Q: What does DFT (PBEsol) give for a neutral In-on-Ga antisite defect (site 6 of 6) in indium gallium antimonide (InGa3Sb4) (R3m) (48-atom cell)?
A: The average nearest-neighbor outward relaxation at the defect site is 0.129 Å and the maximum displacement of a host atom from its unrelaxed position is 0.162 Å.

Task: estimate the r2SCAN meta-GGA result for a neutral Al-on-Cu antisite defect in Cu3Al intermetallic (P6_3/mmc) (24-atom cell).
Answer: average nearest-neighbor outward relaxation at the defect site 0.019 Å and maximum displacement of a host atom from its unrelaxed position 0.088 Å

Q: What does r2SCAN meta-GGA give for a neutral In-on-Ga antisite defect (site 1 of 3) in indium gallium aluminum arsenide (InGa3Al3As7) (R3m) (42-atom cell)?
A: The average nearest-neighbor outward relaxation at the defect site is 0.136 Å and the maximum displacement of a host atom from its unrelaxed position is 0.148 Å.

Q: What does r2SCAN meta-GGA give for a neutral Se-site vacancy (site 1 of 4) in sodium chromium selenide (NaCr5Se8) (C2/m) (28-atom cell)?
A: The average nearest-neighbor outward relaxation at the defect site is 0.051 Å.

Task: estimate the r2SCAN meta-GGA result for a neutral Nb-on-W antisite defect in titanium niobium tungsten nitride (TiNbWN3) (P3m1) (24-atom cell).
Answer: average nearest-neighbor outward relaxation at the defect site 0.024 Å and maximum displacement of a host atom from its unrelaxed position 0.025 Å

Q: What does r2SCAN meta-GGA give for a neutral Y-site vacancy (site 2 of 2) in yttrium scandium aluminum nitride (YScAlN3) (P3m1) (48-atom cell)?
A: The average nearest-neighbor outward relaxation at the defect site is 0.124 Å and the maximum displacement of a host atom from its unrelaxed position is 0.142 Å.

Task: estimate the r2SCAN meta-GGA result for a neutral Sc-on-Pt antisite defect (next to 12 Pt) in ScPt7 intermetallic (Fm-3m) (32-atom cell).
Answer: average nearest-neighbor outward relaxation at the defect site -0.010 Å and maximum displacement of a host atom from its unrelaxed position 0.010 Å

Q: What does HSE06 hybrid DFT give for a neutral S-site vacancy (3-fold site) in AuOSSb (P2_1) (32-atom cell)?
A: The average nearest-neighbor outward relaxation at the defect site is -0.417 Å and the maximum displacement of a host atom from its unrelaxed position is 1.454 Å.

Q: What does DFT (PBEsol) give for a neutral Au vacancy (site 2 of 5) in Au7AgIn6Sn2 (Pmm2) (32-atom cell)?
A: The average nearest-neighbor outward relaxation at the defect site is -0.074 Å and the maximum displacement of a host atom from its unrelaxed position is 0.286 Å.

Task: estimate the r2SCAN meta-GGA result for a neutral Y-on-Pt antisite in La2YPt2 (P4/mbm) (30-atom cell).
Answer: average nearest-neighbor outward relaxation at the defect site 0.176 Å and maximum displacement of a host atom from its unrelaxed position 0.237 Å

Q: What does r2SCAN meta-GGA give for a neutral Sc-site vacancy (site 2 of 2) in BiC2GeSc4 (P-6m2) (32-atom cell)?
A: The average nearest-neighbor outward relaxation at the defect site is 0.120 Å and the maximum displacement of a host atom from its unrelaxed position is 0.344 Å.

Q: What does r2SCAN meta-GGA give for a neutral I-site vacancy (site 3 of 3) in thallium indium iodide (TlIn4I5) (R-3m) (30-atom cell)?
A: The average nearest-neighbor outward relaxation at the defect site is -0.301 Å and the maximum displacement of a host atom from its unrelaxed position is 0.345 Å.

Q: What does r2SCAN meta-GGA give for a neutral O-site vacancy (next to 5 Cd and 1 Zn) in cadmium zinc oxide (Cd3ZnO4) (Cmmm) (32-atom cell)?
A: The average nearest-neighbor outward relaxation at the defect site is -0.038 Å and the maximum displacement of a host atom from its unrelaxed position is 0.193 Å.

Q: What does r2SCAN meta-GGA give for a neutral Ba-site vacancy in Ba2Bi2O2Te3 (C2/m) (27-atom cell)?
A: The average nearest-neighbor outward relaxation at the defect site is 0.284 Å and the maximum displacement of a host atom from its unrelaxed position is 0.323 Å.

Q: What does DFT (PBEsol) give for a neutral Cr-site vacancy in CrAu5 intermetallic (Cmmm) (24-atom cell)?
A: The average nearest-neighbor outward relaxation at the defect site is -0.018 Å and the maximum displacement of a host atom from its unrelaxed position is 0.040 Å.

Task: estimate the r2SCAN meta-GGA result for a neutral S vacancy (site 2 of 3) in CdZn3S3Se (Pmm2) (32-atom cell).
Answer: average nearest-neighbor outward relaxation at the defect site -0.208 Å and maximum displacement of a host atom from its unrelaxed position 0.647 Å

Q: What does DFT (PBEsol) give for a neutral Sn-on-U antisite defect in URhSn intermetallic (P-62m) (27-atom cell)?
A: The average nearest-neighbor outward relaxation at the defect site is 0.034 Å and the maximum displacement of a host atom from its unrelaxed position is 0.096 Å.

Q: What does r²SCAN+D3(BJ) give for a neutral Se-site vacancy (next to 2 Ti and 1 Zr) in zirconium titanium selenide (ZrTiSe4) (C2/m) (36-atom cell)?
A: The average nearest-neighbor outward relaxation at the defect site is 0.380 Å and the maximum displacement of a host atom from its unrelaxed position is 0.400 Å.

Q: What does r2SCAN meta-GGA give for a neutral Pt vacancy (5-fold site) in Ca2Pt3PdSi4 (C222) (30-atom cell)?
A: The average nearest-neighbor outward relaxation at the defect site is -0.161 Å and the maximum displacement of a host atom from its unrelaxed position is 0.262 Å.

Task: estimate the r2SCAN meta-GGA result for a neutral Sb-site vacancy (site 1 of 3) in AsB6P2Sb3 (P3m1) (48-atom cell).
Answer: average nearest-neighbor outward relaxation at the defect site 0.183 Å and maximum displacement of a host atom from its unrelaxed position 0.201 Å

Task: estimate the r2SCAN meta-GGA result for a neutral Co-on-Ta antisite defect in tantalum cobalt silicide (TaCoSi) (Pnma) (24-atom cell).
Answer: average nearest-neighbor outward relaxation at the defect site -0.035 Å and maximum displacement of a host atom from its unrelaxed position 0.092 Å

Q: What does HSE06 hybrid DFT give for a neutral Se vacancy (site 3 of 3) in Zn7S4Se3 (Cm) (28-atom cell)?
A: The average nearest-neighbor outward relaxation at the defect site is -0.253 Å and the maximum displacement of a host atom from its unrelaxed position is 0.632 Å.

Task: estimate the r2SCAN meta-GGA result for a neutral Ag-on-As antisite defect in strontium calcium silver arsenide (SrCaAg2As2) (P-3m1) (24-atom cell).
Answer: average nearest-neighbor outward relaxation at the defect site 0.058 Å and maximum displacement of a host atom from its unrelaxed position 0.128 Å

Task: estimate the r2SCAN meta-GGA result for a neutral Mo-site vacancy in magnesium scandium molybdenum oxide (MgSc2MoO6) (R3) (40-atom cell).
Answer: average nearest-neighbor outward relaxation at the defect site 0.232 Å and maximum displacement of a host atom from its unrelaxed position 0.428 Å